Compound & Symmetry & Case & Functional & Remark & Result \\
\hline
α-cristobalite SiO$_2$(101) at a hydroxyl coverage of 4.9 nm⁻² (one OH per silanol Si) & - & reaction Si-O-H* + ZrCl4 → Si-O-ZrCl3* + HCl (next cycle's ligand exchange; following O-H* + SiCl4 → O-SiCl3* + HCl and then O-SiCl3* + H2O → O-SiCl2(OH)* + HCl and then O-SiCl2(OH)* + H2O → O-SiCl(OH)2* + HCl and then O-SiCl(OH)2* + H2O → O-Si(OH)3* + HCl; the grafted Si is bonded to one O of the surface), simulation cell of area 1.63 nm² & HSE06-D3(BJ)//r2SCAN+rVV10 & - & calculated gap of the thin slab with its surface states (before the step) 7.65 eV; highest occupied level of the slab (before the step, relative to vacuum) -8.89 eV; lowest unoccupied level of the slab (before the step, relative to vacuum) -1.24 eV; calculated gap of the thin slab with its surface states (at the transition state) 5.42 eV; calculated gap of the thin slab with its surface states (after the step, with any gaseous product gone) 5.74 eV; highest occupied level of the slab (after the step, with any gaseous product gone, relative to vacuum) -8.60 eV \\
amorphous oxide of Ga and Zn in the atomic ratio 1:2 & - & Zn atom (bonded to 4 O; 3.38 Å from the defect) at interstitial H (charge -1; as H on metal; nearest metals Ga at 1.6 Å, Zn at 2.9 Å, Zn at 3.1 Å, Ga at 3.2 Å and Zn at 3.4 Å) & HSE06 on r2SCAN geometries & such values missed their lab check; a learned potential made the glass; usually not the lowest form at this charge & quadrupole coupling C_Q of ⁶⁷Zn 12.5 MHz \\
monoclinic HfO2 & P21/c & Sr on Hf's site next to Ti on Hf's site, charge -1, spin 1/2, about C1 symmetry, nucleus: Ti with 6 O at 1.84 to 2.17 Å, part of the defect, 2.85 Å from the atom with the most spin & HSE06 & transition-metal guests' couplings missed their lab check; this charge is never the stable one & isotropic ⁴⁷Ti hyperfine coupling a 2.21 MHz; axial ⁴⁷Ti hyperfine coupling b (A∥ = a + 2b) -0.16 MHz \\
bixbyite In2O3 & Ia-3 & Ga on In's site next to Mo on In's site, charge +2, spin 1/2, on the In site with 6 O at a mean 2.19 Å and the In site with 6 O at a mean 2.19 Å, about C1 symmetry, nucleus: In with 6 O at 2.12 to 2.29 Å, 3.38 Å from the atom with the most spin & DD-PBE0 on HSE06 geometries & - & quadrupole coupling eQVzz/h of ¹¹⁵In 122 MHz; net spin on the atom (in its Voronoi cell) 0.009 electrons \\
near-interface V_O, SiO$_2$ on the polar faces of GaN & - & 1.8 Å into the amorphous SiO2 from interface 2, the N face, (000-1), of GaN against SiO2, total charge +1, reaction: H in the O vacancy → the vacancy + H on a nearby anion & r2SCAN & one path at one site in one model; not checked against measurements & forward barrier 1.40 eV; reverse barrier 0.86 eV; reaction energy (final less initial state) 0.53 eV \\
uncovered (111) face of rhodium & - & surface Rh atom (bonded to 9 Rh, and to Cl and W of the adsorbate; 0.1 Å above the adsorbate-free surface's top heavy atom; one of 2 alike) beside the adsorbed product of the step WCl5 → WCl4* + Cl*, areal coverage of 1.01 per square nanometer & r2SCAN on r2SCAN+rVV10 geometries & the product may have lower forms & Bader charge of Rh (ground state) -0.01 e; Bader charge of Rh (with the core hole, counting its charge) -0.12 e; range of the initial-state Rh 3d5/2 shifts over the like atoms (highest less lowest) 0.07 eV \\
Si$_2$Cl$_6$ adsorbed at Co/Si-terminated CoSi(100) with 1.3 nm⁻² of pre-adsorbed iPr-amd & - & 1.56 nm² cell, iPr-amd: N,N'-diisopropylacetamidinate & RPBE//rev-vdW-DF2 & the same calculation in rev-vdW-DF2 missed its lab check on clean surfaces & adsorption energy (negative if bound) 1.37 eV \\
O$_2$_ads → 2 O_ads on Ru(0001) (CO precoverage = 9.8 nm⁻²) & - & A = 1.02 nm² & r2SCAN+rVV10//rev-vdW-DF2 & the same calculation in rev-vdW-DF2 missed its lab check on clean surfaces' barriers; any barrier to entering the layer is left out & energy of the transition state relative to the gas-phase reactant -1.68 eV \\
hydroxylated α-Al$_2$O$_3$ (0001) with a bridging OH density of 15.3 nm⁻² & - & reaction O-H* + (O)2SiH(NMe2)* → (O)3SiH* + HNMe2 (later ligand exchange; following O-H* + SiH(NMe2)3 → O-SiH(NMe2)2* + HNMe2 and then O-H* + O-SiH(NMe2)2* → (O)2SiH(NMe2)* + HNMe2; the grafted Si is bonded to two O of the surface), simulation cell of area 1.37 nm² & HSE06-D3(BJ)//r2SCAN+rVV10 & - & calculated gap of the thin slab with its surface states (before the step) 5.40 eV; highest occupied level of the slab (before the step, relative to vacuum) -6.05 eV; lowest unoccupied level of the slab (before the step, relative to vacuum) -0.65 eV; calculated gap of the thin slab with its surface states (at the transition state) 5.01 eV; calculated gap of the thin slab with its surface states (after the step, with any gaseous product gone) 6.10 eV; highest occupied level of the slab (after the step, with any gaseous product gone, relative to vacuum) -6.74 eV \\
Ga$_2$O$_3$ (amorphous) & - & O atom (neighbours Ga at 1.88 Å (which has 4 O), Ga at 1.93 Å (4 O), Ga at 1.94 Å (5 O); 2.36 Å from the defect) at an O vacancy (charge 0; the missing O was bonded to 3 Ga; nearest metals Ga at 1.5 Å, Ga at 1.6 Å, Ga at 2.1 Å, Ga at 3.2 Å and Ga at 3.4 Å) & r2SCAN & not checked against measurements; a learned potential made the glass; with the core hole its sign may differ & initial-state O 1s binding-energy shift (relative to its element's mean in the defect-free film) 0.44 eV; initial-state O 1s binding-energy shift (relative to the same atom without the defect) 0.78 eV \\
reaction Ru(C6H6)(chd)* → Ru(cyclo[CH2CHCHCHCHCH])(C6H6)* + H* on Al/Ru-terminated RuAl(110) & - & chd: 1,3-cyclohexadiene & r2SCAN+rVV10//rev-vdW-DF2 & the same calculation in rev-vdW-DF2 missed its lab check; the barrier may be too low, as DFT didn't follow the whole path; the slab's lower magnetic state isn't used & activation barrier from the adsorbed reactant 0.54 eV; energy of the transition state relative to the gas-phase reactant -0.73 eV \\
hydrogenated amorphous silicon carbide (a-SiC:H, 42 at.% H, Si$_{40}$C$_{44}$H$_{60}$ cell) & - & reaction Si-H + CH3OH → Si-OCH3 + H2 of one molecule with one Si-H bond, at one 1.49 Å bond picked for a low transition state, with the attacked Si bonded to 1 H and 3 C, and the leaving H to 1 Si, in the product & r2SCAN+rVV10 & the glass is a bond-switching model & Bader charge of the attacked Si 2.90 e; Bader charge of the molecule's O -1.38 e \\
amorphous oxide with a metal composition of In:Ga:Zn = 5:1:6 & - & Zn atom (bonded to 4 O; 2.74 Å from the defect) at interstitial H (charge -1; as H on metal; nearest metals In at 1.8 Å, Ga at 2.2 Å, Zn at 2.6 Å, Zn at 2.7 Å and Ga at 2.9 Å) & r2SCAN & such values missed their lab check; a learned potential made the glass; usually not the lowest form at this charge & quadrupole coupling C_Q of ⁶⁷Zn -24.9 MHz; field-gradient asymmetry η 0.39 \\
AlN & - & hydrogen in an interstitial position complexed with a magnesium atom occupying an aluminum lattice site, total magnetic moment 0 μB for q = 0 and 1 μB for q = -1, metastable configuration at q = -1 & r2SCAN & one charge is never the lowest (negative U); such values missed their lab check & relaxation energy (charge 0, from the geometry of charge -1) 3.54 eV \\
the aqueous cleavage of the Si-O bond of Si(OH)2F-OH by HF with H3PO4 & - & 3 further explicit waters, etchant at 1 mol/L, its parts already together, associative path & PBE0-D3(BJ)/SMD//B3LYP-D4 & this method missed its lab check; in ωB97M-V/SMD it lies below a neighboring minimum, so is no barrier from that side & Gibbs energy of the second transition state relative to the separated reactants (H transfer, 25 °C) 20.9 kJ/mol \\
gas-phase silylation Ni(CH2CHCH2)Cp + Si2Cl6 → Ni(SiCl3)Cp + SiCl3CH2CHCH2 & - & - & PBE0-D3(BJ)//ωB97X-D3(BJ) & not checked against measurements; a far lower saddle may exist & transition-state enthalpy at 298 K (relative to the separated reactants, singlet path, step 1 of 2) 122.0 kJ/mol \\
tetragonal SrTiO$_3$(001) with SrO termination, initially bare, after exchange of 5.0 O/nm², each for 2 Cl & - & reaction O(surface) + Cl2(g) → 2 Cl(surface) + 1/2 O2(g), cell area 1.21 nm² & rev-vdW-DF2//r2SCAN+rVV10 & not checked against measurements; a rebuilt layer, which a real surface needn't reach & mean reaction energy (from zero up to this coverage) -1.63 eV \\
ZrHfO$_4$ & P2$_1$, No. 4 & gold atom occupying a hafnium lattice site, atomically ordered alloy & r2SCAN & the spin is unsure & unpaired electrons (charge +1) 0.0; unpaired electrons (charge 0) 1; unpaired electrons (charge -1) 0.0; unpaired electrons (charge -2) 1; unpaired electrons (charge -3) 0.0; local moment on the Au atom (charge 0, in its PAW sphere) 0.33 μB \\
NiSi & Pnma, No. 62 & random distribution of S on the Si sublattice, c = 6.2/100 per lattice site, or 12% relative to Si sites only & LDA on PBEsol geometries & - & density of states at the Fermi level 0.36 states/(eV atom) \\
rutile GeO$_2$ (P42/mnm) containing 1.5×10²¹ cm⁻³ substitutional Mo on Ge sites (4.17% site fraction) & - & periodically doped with neutral impurities, r2SCAN cell parameters from before doping, excluding SOC & HSE06 on r2SCAN geometries & not checked against measurements & mean energy of the majority-spin Mo d level in the conduction band (above the valence band edge) 4.13 eV; bottom of the majority-spin Mo d level in the conduction band (above the valence band edge) 4.11 eV; top of the majority-spin Mo d level in the conduction band (above the valence band edge) 4.16 eV; filling of the majority-spin Mo d level in the conduction band 0.0 %; share on Mo of the majority-spin Mo d level in the conduction band 79 % \\
clean Si$_{0.5}$Ge$_{0.5}$(100)-p(2×2) with asymmetric dimers after uptake of 9.8 O/nm² & - & removal of one surface atom as Si(g), cell area 1.23 nm² & rev-vdW-DF2//r2SCAN+rVV10 & not checked against measurements; a rebuilt layer, which a real surface needn't reach; an upper bound; one random arrangement of the alloy & removal energy (at the easiest site found, with any ligands taken from the surface) 5.18 eV \\
SiH$_3$Cl* → SiH$_3$* + Cl* over Si-terminated CoSi$_2$(111) in the presence of 1.8 PF$_3$ per nm² & - & A = 1.12 nm² & harmonic transition-state theory on optB88-vdW//rev-vdW-DF2 & the same calculation in rev-vdW-DF2 missed its lab check on clean surfaces' barriers & log10 of the forward rate constant in s⁻¹ (200 °C) 3.5; log10 of the forward rate constant in s⁻¹ (300 °C) 4.9; log10 of the forward rate constant in s⁻¹ (400 °C) 5.9; log10 of the backward rate constant in s⁻¹ (300 °C, per site at unit coverages) 1.5; log10 of the reaction probability per collision from the gas (300 °C, if the layer doesn't block it) -6.4 \\
defect complex of an oxygen vacancy and an added nitrogen atom near the a-Al$_2$O$_3$/a-InGaZnO$_4$ heterointerface & - & in the amorphous InGaZnO$_4$, 6.4 Å away from interface 1 & r2SCAN & one site in one model; shallow levels aren't counted; the passivant doesn't stay bonded at the defect; the defect moves or rebonds away from this site; includes a wider rearrangement of the stack; a more oxidized form may be more stable; its depth differs with its charge & stable charge with the Fermi level at the VBM of amorphous InGaZnO4 5 e \\
gas-phase ion-pair formation e⁻ + MnCp(CO)(PH3) → MnCp(PH3)⁻ (as loosely held pieces) + CO⁺ + e⁻ & - & - & PBE0-D3(BJ)//ωB97X-D3(BJ) & not checked against measurements; a ground state's spin is unsure & thermochemical threshold energy at 0 K 14.65 eV \\
amorphous oxide with a metal composition of In:Ga:Zn = 1:2:1 & - & Zn atom (bonded to 4 O; 3.94 Å from the defect) at an O vacancy holding one H (charge +1; as H on metal; the missing O was bonded to 2 In and 1 Ga; nearest metals Ga at 1.9 Å, In at 2.3 Å, In at 2.3 Å, Zn at 3.0 Å and In at 3.7 Å) & r2SCAN & not checked against measurements; a learned potential made the glass; without the cell's charged background, about 0.2 eV higher per unit of positive charge; with the core hole its sign may differ & initial-state Zn 1s binding-energy shift (relative to its element's mean in the defect-free film) 0.20 eV; initial-state Zn 1s binding-energy shift (relative to the same atom without the defect) -0.04 eV \\
cubic Y$_2$O$_3$ & Ia$\bar{3}$, No. 206 & zirconium atom occupying an yttrium lattice site complexed with a fluorine atom occupying an oxygen lattice site, charge +1, spin 1/2, on the Y site with 6 O at a mean 2.28 Å, about C1 symmetry, nucleus: O with 1 Zr at 2.25 Å and 3 Y at 2.29 to 2.34 Å, 2.25 Å from the atom with the most spin & DD-PBE0 on HSE06 geometries & the sign means little, as η is near 1 & quadrupole coupling eQVzz/h of ¹⁷O 0.73 MHz \\
Ge$_4$SeS$_3$ & P$\bar{1}$, No. 2 & niobium atom occupying a germanium lattice site, ordered compound, not a random alloy, Wyckoff site 2i, 3 × S at d$_{avg}$ = 2.44 Å & HSE06 & - & zero phonon line (electron capture at charge +1) 1.15 eV \\
amorphous Ga-Zn oxide (Ga:Zn = 2:1) & - & Ga atom (bonded to 4 O; 3.17 Å from the defect) at interstitial H (charge -1; as H on metal; nearest metals Ga at 1.6 Å, Ga at 2.5 Å, Ga at 2.9 Å, Ga at 3.0 Å and Ga at 3.2 Å) & HSE06 on r2SCAN geometries & such values missed their lab check; a learned potential made the glass; usually not the lowest form at this charge & quadrupole coupling C_Q of ⁷¹Ga 18.8 MHz \\
Al$_2$Cu & I4/mcm, No. 140 & isolated 3.11 nm thick (110) slab, [001] transport at 300 K, 29-atomic-layer slab with two Al-terminated surfaces, each cleaved 1.35 Å above the underlying Al layer, top side carrying an ordered F adlayer of 4.9 × 10¹⁴ atoms/cm² & RPBE on rescaled r2SCAN geometries & not checked against measurements & ballistic conductance per width 27.8 G₀/nm; ballistic conductance per cross-sectional area 0.680 ×10¹⁵ S/m²; ratio to the bulk's ballistic conductance per area 0.602; ratio to the bulk's conductivity (at the same constant relaxation time) 0.450; ratio to the clean film's ballistic conductance (along the same crystal direction) 0.768 \\
TaC & Fm$\bar{3}$m, No. 225 & Sn in solid solution, rich limits from the elemental reference phases or the onset of spontaneous vacancy formation, neglecting secondary compound phases & RPBE on r2SCAN geometries & not checked against measurements & equilibrium activation energy of diffusion as an interstitial, from its most stable site (Ta-rich) 11.88 eV; equilibrium activation energy of diffusion as an interstitial, from its most stable site (C-rich) 12.30 eV \\
the aqueous conversion of [Fe(C5H11NO2S)(OH)(H2O)4]²⁺ (octahedral, sextet, ligand bound by 1 carboxyl O, protonated at amine N) to [Fe(C5H11NO2S)(OH)(H2O)2]²⁺ (octahedral, sextet, ligand bound by 1 amine N, 1 carboxyl O and 1 thioether S, protonated at carboxyl O) & - & balanced by liquid water; ligand, in any protonation state: L-methioninate & LC-ωPBE-D3(BJ)/SMD//B3LYP-D4 with no outer waters & not checked against measurements & standard Gibbs energy change at 25 °C -6.2 kJ/mol \\
GaAs & - & hydrogen in an interstitial position complexed with a sulfur atom occupying an arsenic lattice site, charge +1, spin 1/2, about C3v symmetry, nucleus: As with 4 Ga at 2.42 to 2.46 Å, 3.64 Å from the atom with the most spin, mean of 3 alike & r2SCAN on HSE06 geometries & this charge is never the stable one & quadrupole coupling eQVzz/h of ⁷⁵As 11.9 MHz; net spin on the atom (in its Voronoi cell) 0.004 electrons \\